Simulation summary

Crystal & Symmetry & Theory & ΔH$_{f}$ [eV/atom] \\
\hline
TiCuAl & Imma, orthorhombic & BEEF-vdW & -0.3 \\